First-principles data

compound & case & method & remark & result \\
\hline
polar Pca2₁ phase of HfO2 with 3.12 cat.% Al and 3.12 cat.% P & fully relaxed Hf30AlPO64 supercell, one special quasi-random structure & HSE06 & not checked against measurements; a more distorted form of the stress-free polar phase is lower & calculated electronic band gap (counting any defect levels) 6.0 eV \\
wurtzite-type ZnS with cadmium substituted on 25% of the cation sites & cell relaxed to zero stress, single Zn36Cd12S48 SQS, lowest-energy polarization inversion path found with no imposed uniformity, 48 f.u. & HSE06 on r2SCAN+rVV10 geometries & - & calculated electronic band gap (at the transition state) 3.0 eV \\
strontium- and titanium-codoped wurtzite AlN, with 12.5% and 12.5% of cation sites occupied, respectively & fully relaxed Al36Sr6Ti6N48 supercell, one special quasi-random structure & HSE06 on r2SCAN+rVV10 geometries & this method missed its lab check & calculated electronic band gap (counting any defect levels) 2.0 eV \\
potassium-substituted perovskite SrZrO3 with 1 O vacancy, 2 K for Sr per 8 formula units & most stable configuration found, stress-free, Pm symmetry & HSE06 on r2SCAN+rVV10 geometries & not checked against measurements & calculated electronic band gap 4.3 eV \\
layered hexagonal (held flat) AlN with In on 8.33% of the cation sites and Y on 8.33% of the cation sites & stress-free, one quasi-random Al40In4Y4N48 cell & PBEsol & the same calculation in HSE06 missed its lab check & calculated electronic band gap (counting any defect levels) 2.3 eV \\
polar Pca2₁ phase of HfO2 with 6.25 cat.% Sc and 3.12 cat.% Mo & fully relaxed Hf29Sc2MoO64 supercell, one special quasi-random structure & PBEsol & not checked against measurements & calculated electronic band gap (counting any defect levels) 1.9 eV \\
ZrSSe on HfSe2 with the S plane at the interface (S-Zr-Se upward), AbC BcA stacking & stacking written from the bottom layer up, anion sites capitalized, lattice mismatch fully accommodated by strain & optB86b-vdW & not checked against measurements & calculated electronic band gap 0.3 eV \\
wurtzite AlN with Zn on 16.7% of the cation sites and Ge on 16.7% of the cation sites & stress-free, one quasi-random Al32Zn8Ge8N48 cell & HSE06 on r2SCAN+rVV10 geometries & this method missed its lab check & calculated electronic band gap (counting any defect levels) 3.2 eV \\
magnesium- and silicon-codoped wurtzite GaN, with 8.33% and 8.33% of cation sites occupied, respectively & (0001) film under 0% biaxial strain, one quasirandom Ga40Mg4Si4N48 supercell, lowest of the unconstrained polarization-reversal paths found, 48 f.u. reversed & HSE06 on r2SCAN+rVV10 geometries & - & calculated electronic band gap (at the transition state) 3.1 eV \\
P21/c monoclinic phase of HfO2 with Sc dopants on 3.12% of cation sites and V co-dopants on 3.12% & fully relaxed Hf30ScVO64 supercell, one special quasi-random structure & PBEsol & not checked against measurements & calculated electronic band gap (counting any defect levels) 1.6 eV \\
polar orthorhombic (Pca21) Hf0.25Zr0.75O2 with Si on 3.12% of the cation sites & stress-free, one quasi-random Zr24Hf7SiO64 cell, uniform polarization reversal with the polar and spacer layers swapping roles & HSE06 on r2SCAN+rVV10 geometries & another path to the same state is lower & calculated electronic band gap (at the transition state) 6.0 eV \\
the 180° domain wall on (110) in polar orthorhombic (Pca21) Zr0.75Hf0.25O2 & with the tetragonal pattern kept and the polar layers shifted by half a cell, cations ordered with one Hf in each 12-atom cell & r2SCAN+rVV10 & not checked against measurements & calculated electronic band gap (of a single domain, on the supercell's k-mesh) 4.5 eV; calculated electronic band gap (with the walls, on the supercell's k-mesh) 4.4 eV; ΔE_VBM relative to a single domain 0.07 eV; conduction band edge energy referenced to the single-domain conduction band edge -0.01 eV \\